Within r2SCAN+U+rVV10, BaCdCo₂O₅ (space group P4/mmm) is found to have a maximum atomic magnetic moment μ_max of 2.55 Bohr magnetons, a spontaneous magnetization of 0.00 T, an absolute value of the spin polarization at EF of 0.0 % and a min(E_non-FM) − EFM of -57.4 meV per magnetic atom. Within r2SCANh, Fe₂O(AsO₄) (space group I4₁/amd) is found to have a maximum atomic magnetic moment μ_max of 3.80 Bohr magnetons, a spontaneous magnetization of 0.00 T and a min(E_non-FM) − EFM of -42 meV per magnetic atom. Within r2SCAN+rVV10, Mn₁₅Ni₈Si₆ (space group Fm3̄m) (remark: the magnetic order is undecided) is found to have a maximum atomic magnetic moment μ_max of 3.92 Bohr magnetons, a spontaneous magnetization of 1.53 T and an absolute value of the spin polarization at EF of 4 %. Within r2SCAN, Lu₂NpSc₂Pt₅ (space group P2₁/m) (remark: the magnetic order is undecided) is found to have a maximum atomic magnetic moment μ_max of 3.56 Bohr magnetons, a spontaneous magnetization of 0.23 T and an absolute value of the spin polarization at EF of 6 %. Within r2SCAN+rVV10, EuHgBi₂ (space group I4/mmm) is found to have a maximum atomic magnetic moment μ_max of 6.87 Bohr magnetons, a spontaneous magnetization of 0.00 T, an absolute value of the spin polarization at EF of 0.0 % and a min(E_non-FM) − EFM of -17 meV per magnetic atom. Within r2SCAN+U, LiFe₂SbO₆ (space group Pmn2₁) is found to have a maximum atomic magnetic moment μ_max of 3.95 Bohr magnetons, a spontaneous magnetization of 0.00 T and a min(E_non-FM) − EFM of -119 meV per magnetic atom. NbCo₇ (space group Fm3̄m) was studied in r2SCAN, where its maximum atomic magnetic moment μ_max equals 2.11 Bohr magnetons, its spontaneous magnetization equals 1.22 T, its absolute value of the spin polarization at EF equals 81 % and its min(E_non-FM) − EFM equals 74 meV per magnetic atom. ordered Zr₀.₅Ti₀.₅I₂ (space group Pmn2₁) was studied in r2SCAN+rVV10, where its maximum atomic magnetic moment μ_max equals 1.26 Bohr magnetons, its spontaneous magnetization equals 0.00 T and its min(E_non-FM) − EFM equals -128.6 meV per magnetic atom.